Computed values

tetragonal NbO6RbW [P4_1]; r2SCAN; fraction of the positive contribution to thermal expansion canceled by modes with negative Grüneisen parameters at 300 K (r2SCAN) 69 %; minimum principal CTE α_min at 300 K (r2SCAN) -22.4 10⁻⁶/K; maximum coefficient of linear thermal expansion in any direction at 300 K (r2SCAN) 13.8 10⁻⁶/K; r2SCAN linear CTE along the least expanding axis at 300 K -22.4 10⁻⁶/K
cubic BeF12Na24Te7 [P-43m]; r2SCAN; fraction of the positive contribution to thermal expansion canceled by modes with negative Grüneisen parameters at 300 K (r2SCAN) 0.0 %; Young's modulus times the square of the r2SCAN mean linear thermal expansion coefficient at 300 K 62.8 J/(m³ K²)
monoclinic AgF5Li4 [C2/m]; r2SCAN; fraction of the positive contribution to thermal expansion canceled by modes with negative Grüneisen parameters at 300 K (r2SCAN) 0.0 %; Young's modulus times the square of the r2SCAN mean linear thermal expansion coefficient at 300 K 87.1 J/(m³ K²)
rhombohedral FHLi2 [R-3m]; r2SCAN; fraction of the positive contribution to thermal expansion canceled by modes with negative Grüneisen parameters at 300 K (r2SCAN) 0.0 %; Young's modulus times the square of the r2SCAN mean linear thermal expansion coefficient at 300 K 156.1 J/(m³ K²)